G0W0@ωB97X-D3(BJ)//ωB97X-D3(BJ) gives gaseous GaMe2(NMe2) (name: (dimethylamido)dimethylgallium) (remark: not checked against measurements) a negative of the energy of occupied level 14 relative to vacuum, counted from the highest, degenerate levels grouped of 27.2 eV.
G0W0@ωB97X-D3(BJ)//ωB97X-D3(BJ) predicts that gaseous GaH2(OSiMe3) (name: dihydrido(trimethylsiloxo)gallium) (remark: not checked against measurements) has a negative of the energy of occupied level 14 relative to vacuum, counted from the highest, degenerate levels grouped of 29.5 eV.